{"formula": "InGa₂AlO₆", "sg": "R3", "case": "+0.5% uniaxial strain along [0001]", "xc": "GGA-PBEsol", "electron effective mass m* [m₀]": 0.25}
{"formula": "α-ZrNBr", "case": "on the lattice of ZrNI", "xc": "r2SCAN meta-GGA", "electron effective mass m* [m₀]": 0.47}
{"formula": "Cd₂Zn₄S₃Te₃", "sg": "Cm", "case": "+3% biaxial strain in the (001) plane", "xc": "r2SCAN meta-GGA", "electron effective mass m* [m₀]": 0.13}
{"formula": "Cd₂ZnSeTe₂", "sg": "Imm2", "case": "+2.25% shear strain between [010] and [001]", "xc": "GGA-PBE", "electron effective mass m* [m₀]": 0.06}
{"formula": "GeSi3O8", "sg": "C2", "xc": "DFT-LDA", "electron effective mass m* [m₀]": 0.58}
{"formula": "LaAgO₂", "sg": "R3̄m", "xc": "r2SCAN meta-GGA", "electron effective mass m* [m₀]": 0.77}
{"formula": "GaAlSb₂", "sg": "Pm", "case": "-0.8% uniaxial strain along [010]", "xc": "GGA-PBEsol", "electron effective mass m* [m₀]": 0.04}
{"formula": "alpha-NaAlO₂", "case": "+1% uniaxial strain along [1-100]", "xc": "GGA-PBE", "electron effective mass m* [m₀]": 0.38}
{"formula": "Al₄N₃F₃", "sg": "C2", "case": "-1% biaxial strain in the (001) plane", "xc": "GGA-PBEsol", "electron effective mass m* [m₀]": 0.35}
{"formula": "Cu3TeS3Cl", "sg": "R3m", "case": "-2.4% biaxial strain in the (10-10) plane, other dimensions held", "xc": "PBE+D3(BJ)", "electron effective mass m* [m₀]": 0.61}
{"formula": "Sc₂In₂AlN₅", "sg": "R3m", "xc": "DFT-LDA", "electron effective mass m* [m₀]": 0.40}
{"formula": "Ga₇AlN₈", "sg": "Cm", "case": "-1% uniaxial strain along [010]", "xc": "DFT-LDA", "electron effective mass m* [m₀]": 0.18}
{"formula": "Mo₄S₇Se", "sg": "Cm", "xc": "PBE+D3(BJ)", "remark": "doubtful", "electron effective mass m* [m₀]": 0.57}
{"formula": "beta-NaS", "sg": "P63/mmc", "case": "+3% biaxial strain in the (0001) plane, other dimensions held", "xc": "PBE+D3(BJ)", "electron effective mass m* [m₀]": 0.58}
{"formula": "CdMg₃F₈", "sg": "C2/m", "xc": "GGA-PBEsol", "electron effective mass m* [m₀]": 0.56}
{"formula": "Ge₃Si₃N₈", "sg": "P6̄", "case": "+1.5% biaxial strain in the (0001) plane", "xc": "MS2", "electron effective mass m* [m₀]": 0.33}